Calculated properties

- hexagonal MoTe2 (molybdenum(IV) telluride) [P-6m2]: r²SCAN+rVV10 electrons per atom (filled shells, Mo 4d) 5.4, band centre from the valence band top (filled shells, Mo 4d) -2.19 eV, electrons per atom (filled shells, Te 5s) 1.8, band centre from the valence band top (filled shells, Te 5s) -11.22 eV, electrons per atom (filled shells, Te 5p) 4.1, band centre from the valence band top (filled shells, Te 5p) -2.93 eV
- tetragonal Ag1 C1 La2 Mn1 [P4/mmm]: r2SCAN mean Bader basin volume (La) 23.4 Å³, mean Bader basin volume (Mn) 18.9 Å³, mean Bader basin volume (Ag) 31.6 Å³, mean Bader basin volume (C) 15.8 Å³
- tetragonal Ti1 Zn3 Zr4 [P4/mmm]: r2SCAN states at the Fermi level per eV per atom of its element (Zr 4d) 0.75, states at the Fermi level per eV per atom of its element (Ti 3d) 0.85, states at the Fermi level per eV per atom of its element (Zn 3d) 0.011
- hexagonal Co1 Ga1 Mg2 [P6_3/mmc]: r2SCAN Curie Weiss temperature -207 K
- hexagonal Au1 Rh2 Y3 Zn3 [P-62m]: r2SCAN unscreened plasma energy of free electrons 3.58 eV, least unscreened plasma energy over polarisations 2.84 eV, lowest plasmon 12.64 eV, plasmonic quality −ε1/ε2 at 633 nm 0.19, sunlight absorbed by an opaque piece 37 %, daylight through a 10 nm film 27 %
- rhombohedral Cu3 Sn1 [R-3m]: r2SCAN reflectance (450 nm) 69 %, reflectance (550 nm) 73 %, reflectance (633 nm) 74 %, reflectance (650 nm) 73 %
- trigonal Cs1 F6 Pd1 Rb1 [P3m1]: r²SCAN shifted to the HSE06 gap onset of direct absorption at 1 per μm 4.66 eV, theoretical onset above band gap 0.12 eV, onset of direct absorption at 10 per μm 6.00 eV, direct absorption at 589 nm 0.00 per μm, efficiency of an ideal solar cell 0.5 μm thick by direct absorption 0.0 %
- orthorhombic Al4 Au4 Y3 [Immm]: r2SCAN resistivity times mean free path along worst axis 26.5 ×10⁻¹⁶ Ω m²
- orthorhombic Ba1 O3 Pd1 Sr1 [Imm2]: r2SCAN bulk over shear modulus 1.94, longitudinal sound speed 5.18 km/s, transverse sound speed 2.86 km/s, mean sound speed 3.19 km/s, Debye temperature 374 K, minimum lattice thermal conductivity 0.94 W/(m K)
- tetragonal Ag1 In4 Pt1 [P4/mmm]: r2SCAN shear modulus 26.4 GPa, Young's modulus 71.1 GPa, Poisson ratio 0.35, density 9.23 g/cm³, hydrostatic bulk modulus 77.1 GPa, universal anisotropy index 0.12
- monoclinic Ba1 Cl6 Sn2 [C2/m]: r²SCAN+rVV10 hole mass (along b) 1.1 m_e, hole mass (at 4° from c) 1.6 m_e, hole mass (at 4° from the normal to the bc plane) 15 m_e
- BSCCO-2212 (Bi2212) [I4/mmm]: r²SCAN+rVV10 net moment 0.0 μB/atom